compound; system; theory; remark; quadrupole coupling C_Q of ⁶⁷Zn [MHz]
amorphous In-Zn oxide (In:Zn = 1:2); "Zn atom (bonded to 4 O; 2.02 Å from the defect) at an O vacancy (charge +2; the missing O was bonded to 4 Zn; nearest metals Zn at 2.0 Å, Zn at 2.4 Å, Zn at 2.8 Å, Zn at 2.8 Å and Zn at 3.1 Å)"; HSE06 on r²SCAN geometries; "such values missed their lab check; a learned potential made the glass; includes a lasting rearrangement of the glass"; 29.5
amorphous In-Ga-Zn oxide (In:Ga:Zn = 2:1:1); "Zn atom (bonded to 4 O; 3.29 Å from the defect) at an O vacancy with one H 2.3 Å away (charge -1; as H on metal; the missing O was bonded to 1 In and 2 Ga; the metals nearest to the vacant site are Ga at 1.7 Å, In at 1.7 Å, Ga at 2.2 Å, Zn at 3.2 Å and In at 3.2 Å)"; HSE06 on r²SCAN geometries; "such values missed their lab check; a learned potential made the glass; it may ionize in a larger cell; metals trap two of the electrons, and in HSE06 such forms are almost never as stable as charge +1"; -24.0